Computed values

Bi2Ni3Sn2 (space group C2/m) ((001) plane strained biaxially by +0.75%) was studied in LDA, where its DOS near E_F (about ±0.2 eV) equals 0.460 states/eV per atom, its strain energy per atom equals 1.058 meV atom⁻¹ and its avg. in-plane stress (+ = tension) equals 1.130 GPa. NbWS2Se2 (space group P-6m2) was studied in PBE+D3(BJ), where its enthalpy of formation equals -0.85 eV/atom. Within rVV10, ordered PbZr0.5Ti0.5O3 (space group Pmm2) ((001) plane strained biaxially by +2.4%) is found to have a theoretical energy band gap of 2.33 eV. ordered InTe0.375Se0.375S0.25 (space group P3m1) (-1.2% [1-100] uniaxial strain) was studied in optB88-vdW, where its strain energy per atom equals 0.714 meV atom⁻¹ and its axial stress under uniaxial loading (tensile positive) equals -0.568 GPa.